Task: estimate the r2SCAN molecular dynamics result for the recoil ejection of Cl from the surface of reconstructed NH2,NH-terminated amorphous Si3N4 after addition of HCl at 3.4 per nm² (kick along the outward normal to the Cl atom, which has no covalent bonds to the surface and lies 1.36 Å below the highest atom, 1.16 nm² cell at 0 K, one trajectory after a recoil of 5.67 eV) (remark: a learned potential made the glass).
Answer: magnetic moment within the Cl's atomic spheres (at 10.3 fs) 0.00 μB, magnetic moment within the Cl's atomic spheres (at 19.3 fs) 0.00 μB, magnetic moment within the Cl's atomic spheres (at 28.3 fs) 0.00 μB, magnetic moment within the Cl's atomic spheres (at 38.8 fs) 0.00 μB, magnetic moment within the Cl's atomic spheres (at 49.3 fs) 0.00 μB and magnetic moment within the Cl's atomic spheres (at 59.8 fs) 0.00 μB